Simulation summary

[PBEsol] Bi₃Mg₆Sb [Cm, no. 8]: ΔH_f = -0.27 eV atom⁻¹
[PBEsol] beryllium tungstate [F-43m, no. 216]: ΔH_f = -2.35 eV atom⁻¹
[PET-OMAD-S (machine-learned potential)] Pd2CuIn [P-6m2]: ΔH_f = -0.14 eV atom⁻¹
[PET-OMAD-S (machine-learned potential)] TiSi2-type Al₂Ru: ΔH_f = -0.69 eV atom⁻¹